Calculated properties

At the one-shot HSE06 on r2SCAN+rVV10 orbitals and geometries level, a freestanding HfO2 membrane with (101) faces and 6 cation layers, derived from the tetragonal P42/nmc polymorph (indexed on a 3.6 × 3.6 × 5.2 Å cell, bare, doped with 1 La for Hf and 1 interstitial H per 45 Å² cell, dopants in the second cation layer) (remark: the same calculation in r2SCAN+rVV10 missed its lab check; the doped film is only metastable; the doped film is only metastable with the dopants in the middle) shows a segregation energy from the film's middle (negative if favorable) of -0.957 eV per La.
According to r2SCAN on r2SCAN+rVV10 geometries, a freestanding ZrO2 membrane with (-111) faces and 6 cation layers, derived from the monoclinic P21/c polymorph (bare slab, 2 La_Zr + 1 V_O per 44 Å² cell, La in the 2nd cation layer) (remark: the same calculation in r2SCAN+rVV10 missed its lab check) has a segregation energy from the film's middle (negative if favorable) of -0.252 eV per La.
According to one-shot HSE06 on r2SCAN+rVV10 orbitals and geometries, a freestanding Hf0.5Zr0.5O2 membrane with (101) faces and 6 cation layers, derived from the tetragonal P42/nmc polymorph (indexed on a 3.6 × 3.6 × 5.2 Å cell, Hf and Zr in alternate planes, bare, doped with 2 La for Hf and 1 O vacancy per 45 Å² cell, dopants in the outermost cation layer) (remark: the same calculation in r2SCAN+rVV10 missed its lab check; the doped film is only metastable; includes the doped film's leaving its phase with the dopants in the middle) has a segregation energy from the film's middle (negative if favorable) of -0.595 eV per La.